Simulation summary

GGA-PBEsol predicts that InBi [P4/nmm] (remark: doubtful: it relaxed to a cell whose proportions differ from the given one's by over 8%) has a density of states within about 0.2 eV of the Fermi level of 0.291 states/eV per atom and a mean Fermi velocity of 6.614 10⁵ m/s.
GGA-PBEsol predicts that rhombohedral Al3Cu3Ru [R3m, No. 160] has a density of states within about 0.2 eV of the Fermi level of 0.555 states/eV per atom.
vdW-DF3-opt2 gives trigonal C4SiTaTi2 [P3m1, No. 156] a density of states within about 0.2 eV of the Fermi level of 0.295 states/eV per atom.
SOGGA11 predicts that La4CoBiSb [Amm2] has a density of states within about 0.2 eV of the Fermi level of 0.705 states/eV per atom.
WC gives cubic SbTa [P213, No. 198] a density of states within about 0.2 eV of the Fermi level of 0.727 states/eV per atom.
PBEsol+U gives tetragonal PrRhSi [P4/nmm, No. 129] (on the lattice of PrCoSi) a density of states within about 0.2 eV of the Fermi level of 0.690 states/eV per atom, a spin polarisation near the Fermi level of 46.94 % and a largest spin moment on one atom of 2.022 μB.
AM05 predicts that Ru2RhAl3 [P4/mmm] has a density of states within about 0.2 eV of the Fermi level of 0.615 states/eV per atom.
HSE gives tetragonal Cu2Ge2U [P4/nmm, No. 129] a density of states within about 0.2 eV of the Fermi level of 0.217 states/eV per atom, a spin polarisation near the Fermi level of 30.95 % and a largest spin moment on one atom of 2.068 μB. Measurements on Cu2Ge2U (ThCr2Si2 type, I4/mmm) find an ordered moment of 1.6 μB (for U).
rVV10 predicts that orthorhombic AgAuBi8 [C222, No. 21] (remark: doubtful) has a density of states within about 0.2 eV of the Fermi level of 0.393 states/eV per atom.
r²SCAN+rVV10 predicts that orthorhombic AlB4Mn3 [Pmmm, No. 47] (+2% biaxial strain in the (001) plane, other dimensions held) has a density of states within about 0.2 eV of the Fermi level of 0.493 states/eV per atom, a spin polarisation near the Fermi level of -46.20 % and a largest spin moment on one atom of 2.698 μB.
r²SCAN gives orthorhombic As2Ga2InN [Imm2, No. 44] a density of states within about 0.2 eV of the Fermi level of 0.045 states/eV per atom.
MS0 predicts that NiO2 [P42/mnm] has a density of states within about 0.2 eV of the Fermi level of 0.444 states/eV per atom and a largest spin moment on one atom of 0.137 μB.